DFT results

Within harmonic transition-state theory on RPBE//rev-vdW-DF2, the reaction CH3CH2CH3(a) → CH3CH2CH2(a) + H(a) on Al-terminated γ-TiAl(110) is found to have a log10 of the reaction probability per gas-surface collision at 300 °C of -18.2.
the aqueous-phase reaction SiF(OH)3 + H2O → SiF(OH)4⁻ + H⁺ was studied in ωB97M-V/SMD//B3LYP-D4 with no outer waters and a literature proton hydration energy (remark: this method missed its lab check; the method's mean absolute error on like measurements is 4.1 log units), where its pKa (25 °C) equals 9.1 and its ΔG°_rxn(25 °C) equals 51.9 kJ mol⁻¹.
The reaction Hf(NMe2)4 → C8H23HfN4* + H* (by C-H scission; Hf(NMe2)4 = tetrakis(dimethylamido)hafnium) at a full inhibitor layer of thiophene (bound by thiophene → C4H4S*; 2.5 per nm²) on clean (0001) surface of ruthenium (1.57 nm² surface unit cell, gas-phase pressure of 10 Pa) was studied in transition-state theory on optB88-vdW//r2SCAN+rVV10 (remark: not checked against measurements; assumes that the H is carried off; with estimated vibrations), where its base-10 logarithm of the per-site net rate in s⁻¹ at 150 °C, assuming no competing reactions equals 0.9, its base-10 logarithm of the per-site net rate in s⁻¹ at 250 °C, assuming no competing reactions equals -0.6 and its base-10 logarithm of the per-site net rate in s⁻¹ at 350 °C, assuming no competing reactions equals -1.5.
Within HSE06, one added water molecule (whole or as two hydroxyls) in amorphous In-Ga oxide (In:Ga = 2:1) (at a site beside a void where it rests at charge 0 as two hydroxyls, with O bonded to Ga at 1.88 Å, Ga at 1.98 Å, and O bonded to In at 2.14 Å, In at 2.20 Å) (remark: a learned potential made the glass; not checked against measurements, and a related check on crystals missed; one site in one model) is found to have a reaction energy for dissociation of the molecule into two hydroxyls of -0.15 eV.
Lu-doped wurtzite AlN with Lu on 41.7% of cation sites (relaxed lattice parameters and positions (zero stress), one Al28Lu20N48 SQS, no configurational averaging) was studied in PBEsol (remark: the same calculation in r2SCAN+rVV10 missed its lab check), where its thickness-extensional coupling factor squared, k_t² equals 21.1 %.
one carbon atom incorporated on the silicon sublattice of NiSi at 4.9 Å below the Ni/Si-terminated (111) face (unit cell with b < a < c) was studied in r2SCAN+rVV10 on rescaled rev-vdW-DF2 geometries (remark: the same calculation in rev-vdW-DF2 missed its lab check on pure metals), where its substitution energy of C for Si (C referenced to gas-phase CH4 minus 2 H2, Si to solid Si) equals 4.51 eV.
The reaction O-[C4H12NSi]* + MoCl5 → O-MoCl4* + [C4H12NSi]Cl at a full inhibitor layer of bis(dimethylamino)dimethylsilane (bound by SiMe2(NMe2)2 + H* → SiC4H12N* + C2H7N; 2.1 per nm²) on a-SiO2 with a surface OH coverage of 4.1 per nm² (1.45 nm² surface unit cell, gas-phase pressure of 10 Pa) was studied in transition-state theory on rev-vdW-DF2//r2SCAN+rVV10 (remark: not checked against measurements; one patch of a glass that a learned potential made; the slab has a lower form; with estimated vibrations), where its base-10 logarithm of the per-site net rate in s⁻¹ at 250 °C, assuming no competing reactions equals -19.2, its base-10 logarithm of the per-site net rate in s⁻¹ at 400 °C, assuming no competing reactions equals -15.2 and its base-10 logarithm of the per-site net rate in s⁻¹ at 550 °C, assuming no competing reactions equals -12.6.
Within B2GP-PLYP-D3(BJ)//ωB97X-D3(BJ), the gas-phase reaction e + C2F5Br → CF3CFBr + F⁺ + 2e (parent molecule: bromopentafluoroethane) (remark: this method's mean absolute error is over its lab check's limit) is found to have a thermochemical threshold at 0 K of 22.20 eV.
the surface reaction O3* → O2* + O* on the (111) face of iridium at an initial methylcyclopentadienyl (MeCp) coverage of 1.2 nm⁻² (slab area 1.61 × 10⁻¹⁴ cm² per cell) was studied in harmonic transition-state theory on optB88-vdW//rev-vdW-DF2 (remark: the same calculation in rev-vdW-DF2 missed its lab check on clean surfaces' barriers; an adsorbed state may be short-lived; it may split as it lands; no saddle, as the path falls straight to the products), where its lg(k_fwd/s⁻¹) at 200 °C equals 12.3, its lg(k_fwd/s⁻¹) at 300 °C equals 12.2 and its lg(k_fwd/s⁻¹) at 400 °C equals 12.2.
The O-C pair (OC–CSi) in 4H-SiC in No. 186 (4H polytype, charge +2, Cs symmetry, atom: the defect's C, with 3 C as neighbours) was studied in r²SCAN, where its on-site force constant along the stiffest axis (all other atoms fixed) equals 31.1 eV/Å², its middle eigenvalue of the on-site force-constant matrix with all other atoms held fixed equals 30.7 eV/Å² and its minimum principal value of the onsite force-constant tensor Φii (all other atoms clamped) equals 21.7 eV/Å².
Within r²SCAN, In-doped wurtzite GaN with In on 33.3% of cation sites ((0001) thin film, in-plane biaxial strain -2%, one Ga32In16N48 quasirandom supercell, homogeneous ferroelectric switching along the path through the planar h-BN-like configuration) (remark: the same calculation in r2SCAN+rVV10 missed its lab check; real films switch at far lower fields) is found to have an Ec,int from the path's maximum slope, forward direction of 49.1 MV/cm and an ideal coercive field from the steepest point of the switching energy profile, backward of 49.7 MV/cm.
The reaction Mo(CO)6 → Mo(CO)5* + CO on a-Si3N4 with an areal density of 4.3 per nm² for NH2 and 4.3 per nm² for NH (1.16 nm² of surface per supercell) was studied in r2SCAN+rVV10 (remark: one patch of a glass that a learned potential made; the slab has a lower form), where its dTS(Mo–N) of the bond formed in the reaction equals 2.89 Å, its Mo–C separation at the saddle point for the bond that breaks equals 2.66 Å, its lower limit of the transition-state imaginary frequency equals 131 cm-1 and its zero-point correction to the TS energy referenced to the separated reactants equals -0.01 eV.
Within RPBE, C substitution for Si at the (113) TB of C54 TiSi2 (areal solute density 1/0.72 nm⁻², indices referred to a cell with a < b < c) (remark: not checked against measurements; the solute relaxes over 1 Å off that site) is found to have a ΔE_seg for the lowest-energy segregation site, bulk TiSi2 substitutional reference (negative = attractive) of -1.64 eV.
amorphous Al2O3 with 2.7 HF nm⁻² adsorbed on the clean surface (periodic surface cell, 1.11 nm² in area) was studied in rev-vdW-DF2//r2SCAN+rVV10 (remark: a rebuilt layer, which a real surface needn't reach; one patch of a glass that a learned potential made), where its shift of the vacuum level from the unmodified surface, relative to the potential deep in the slab equals 0.61 eV.
Within PBE0-D3(BJ)//ωB97X-D3(BJ), the dissociative (e,2e) ionization of gas-phase Ru(CO)4(NH3) to CO⁺ and neutral Ru(CO)3(NH3) (remark: not checked against measurements) is found to have a thermochemical threshold at 0 K of 15.25 eV.
Within r²SCAN, an O atom (bonded to 3 In and 1 Zn; to 2 In and 1 Zn without the defect; 3.29 Å from the defect) at an O vacancy holding one H (charge +1; as H on metal; the missing O was bonded to 3 In and 1 Zn; nearest metals In at 2.1 Å, In at 2.2 Å, Zn at 2.4 Å, In at 2.8 Å and In at 3.4 Å) in amorphous In-Ga-Zn oxide (In:Ga:Zn = 10:1:1) (remark: such values missed their lab check; a learned potential made the glass) is found to have an oxygen-17 quadrupolar coupling C_Q of 3.13 MHz and a quadrupolar asymmetry parameter ηQ of 0.41.
Within r2SCAN+rVV10, a free-standing (101) slab of tetragonal (P42/nmc) HfO2 with 5 cation layers (indexed with a = 3.6 Å, b = 3.6 Å, c = 5.2 Å, coverage of 3 HCl per 45 Å² on each surface) (remark: not checked against measurements) is found to have a bulk energy difference ΔE, parent phase minus monoclinic (P21/c) phase of 127.8 meV per cation.
Within HSE06, Mo2NiB2 in No. 71 (relaxed using the r2SCAN functional, a the shortest axis and c the longest) is found to have a G/A (ballistic) across (001) of 0.405 ×10¹⁵ S/m², a G/A (ballistic) across (100) of 0.423 ×10¹⁵ S/m², a G/A (ballistic) across (010) of 0.408 ×10¹⁵ S/m², a G/A (ballistic) across (110) of 0.426 ×10¹⁵ S/m², a G/A (ballistic) across (101) of 0.417 ×10¹⁵ S/m² and a G/A (ballistic) across (011) of 0.407 ×10¹⁵ S/m².
Within PBEsol, O at the Mo(110)/Ru(0001) coincidence interface (A = 1.05 nm² per solute, coincidence lattice of 15:16 surface meshes, azimuthal rotation 24.7°, Ru strained by 3% and 0.9%) (remark: the same calculation in r2SCAN missed its lab check; an idealized interface, with no sites tried inside the Ru) is found to have a Rice-Wang strengthening energy per solute atom (positive = strengthening, negative = embrittling), solute remaining on the Ru surface of -1.96 eV.
A C atom (in C4H8O; bonded to 3 H and C) of reacted butanal (inserted into a surface Si-Si bond) on Cl/Si(100)-(2×1) (1 ML, one Cl per dimer atom) (adsorbate coverage of 0.85 per nm²) was studied in PBEsol ΔSCF on r2SCAN+rVV10 geometries (remark: other products may be lower), where its C 1s core-level binding energy (CLBE, from the surface's pre-adsorption vacuum level, aligned to one measured peak) equals 289.92 eV.
The etch step *TiF2 + HF(g) → *TiF2-F + H (on 1 O) (HF splitting its H-F bond) on fluorine-covered rutile TiO2(110) slab with 5.2 atop and 5.2 bridge-site F atoms per nm² (initial bond lengths of one Ti at the site: Ti–O 1.86, 1.90, 1.90, 2.02 Å and Ti–F 1.97, 1.97 Å, 1.15 nm² cell) was studied in ωB97M-V//r2SCAN+rVV10 (remark: not checked against measurements; other bonds change too; sensitive to the slab's thickness; the surface is metastable, as it has a lower form), where its net energy change ΔE from infinitely separated reactants to the lowest-energy product structure found for the same dissociation (whether or not bonded as in the equation) equals -1.05 eV.
Within r²SCAN, an O atom (bonded to 1 In and 2 Ga; 3.19 Å from the defect) at interstitial H (charge -1; as a hydroxyl; nearest metals Zn at 2.6 Å, In at 2.6 Å, In at 2.7 Å, Ga at 3.0 Å and Ga at 3.1 Å) in non-crystalline In–Ga–Zn oxide with [In]:[Ga]:[Zn] = 1:3:2 (remark: such values missed their lab check; a learned potential made the glass; metals trap two of the electrons, and in HSE06 such forms are almost never as stable as charge +1; the sign means little, as η is near 1) is found to have an oxygen-17 quadrupolar coupling C_Q of 2.80 MHz and a quadrupolar asymmetry parameter ηQ of 0.96.
the reaction Mo((CH3)3CNH)((CH3)3CN)(NH3)* → Mo((CH3)3CN)2(NH3)* + H* on Mo/N-terminated β-Mo2N(001) was studied in harmonic transition-state theory on r2SCAN+rVV10//rev-vdW-DF2 (remark: the same calculation in rev-vdW-DF2 missed its lab check on barriers; the program warned about an electronic state; the barrier may be too low, as DFT didn't follow the whole path), where its lg(k_fwd/s⁻¹) at 200 °C equals 3.9, its lg(k_fwd/s⁻¹) at 300 °C equals 5.5, its lg(k_fwd/s⁻¹) at 400 °C equals 6.7 and its 300 °C reverse rate constant per site at unit coverages, log10(k/s⁻¹) equals 2.2.
A B interstitial defect (B(i)) in HfZrO4 in No. 65 (using elemental reference phases for the atomic chemical potentials) was studied in r2SCAN with HSE06 band edges (remark: a lower state may be missing; not checked against measurements), where its midgap formation energy equals -1.46 eV and its stable charge state q at midgap EF equals 3 e.
Within r2SCAN+rVV10, S-covered RuAl(110) at a coverage of 1.0 S atoms/nm², starting from the clean surface (periodic surface cell, 1.00 nm² in area) (remark: from a provisional projection; r2SCAN+rVV10's magnetism here may be an artefact) is found to have a mean ICOHP in the starting surface of the aluminum–ruthenium back bonds that remain intact, surface Al subsequently bonded to 1 added S of -1.89 eV and a mean ICOHP per intact Al–Ru back bond in the modified surface, surface Al carrying 1 added S of -1.67 eV.
A Ga atom (bonded to 5 O; 3.40 Å from the defect) at interstitial H (charge +1; as a hydroxyl; nearest metals Ga at 2.4 Å, Ga at 2.5 Å, Ga at 2.7 Å, Ga at 3.1 Å and Ga at 3.3 Å) in amorphous Ga2O3 was studied in LAK on r2SCAN geometries (remark: such values missed their lab check; a learned potential made the glass; includes a lasting rearrangement of the glass), where its ⁷¹Ga C_Q equals 17.8 MHz.
Within B2GP-PLYP-D3(BJ)//ωB97X-D3(BJ), the gas-phase ion-pair formation e⁻ + SiClBrI2 → SiClBrI⁺ + I⁻ + e⁻ (remark: not checked against measurements) is found to have a thermochemical threshold at 0 K of 7.51 eV.
polar orthorhombic (Pca21) ZrO2 with Si on 6.25% of the cation sites (clamped to the polar phase's (001) plane at 0% biaxial strain, in its own lowest orientation, one quasi-random Zr30Si2O64 cell) was studied in PBEsol (remark: not checked against measurements), where its shortest edge length of the pseudo-cubic unit cell equals 5.038 Å, its intermediate axis length of the pseudocubic unit cell equals 5.042 Å and its longest pseudocubic lattice parameter equals 5.290 Å.
An Au interstitial defect (Au(i)) in Ge (net charge +1 e) was studied in HSE06 (remark: rough, as an atom is too loosely held to be harmonic), where its Au self-force constant along the softest principal axis equals 1.1 eV/Å², its middle eigenvalue of the on-site force-constant matrix of Au equals 9.2 eV/Å² and its Au self-force constant along the stiffest principal axis equals 9.2 eV/Å².
Within PBEsol (partly with r2SCAN force constants) + T-matrix and Boltzmann transport, a substitutional C impurity at the O site (CO) in ZnO (neutral charge state, spin moment 2 μB, defect density 1×10²⁰ cm⁻³, within the RTA at 300 K) (remark: the same calculation in r2SCAN missed its lab check; leaves out scattering by the defect's spin or reorientation; the change in the bonds probably reaches beyond the atoms calculated; from a small supercell, whose images affect the defect strongly) is found to have a frequency at which the cumulative κL reaches 50% of its total of 2.0 THz and a MFP at the 50% point of the phonon thermal conductivity accumulation function of 100 nm.
Within r2SCAN with semicore states, an O atom (bonded to 2 In and 1 Ga at 1.87 to 2.14 Å) in amorphous InGaZnO4 (quenched sample no. 1, free of defects) (remark: such values missed their lab check; a learned potential made the glass) is found to have an oxygen-17 quadrupolar coupling C_Q of 5.91 MHz.
Within r²SCAN, V_O with NH added, near the amorphous HfO2/amorphous In2O3 interface (2.4 angstroms inside the In2O3 (amorphous) from interface 1) (remark: one site in one model; the passivant doesn't stay bonded at the defect; this method missed its lab check) is found to have a d(O-H), q = +4 of 0.972 Å, a harmonic O-H stretch wavenumber, charge state +4 of 3631 cm-1, an anharmonic O-H stretch wavenumber, charge state +4 of 3441 cm-1, a harmonic O-D stretch wavenumber at charge state +4 of 2643 cm-1 and an anharmonic O-deuterium stretching vibrational frequency in the +4 charge state of 2542 cm-1.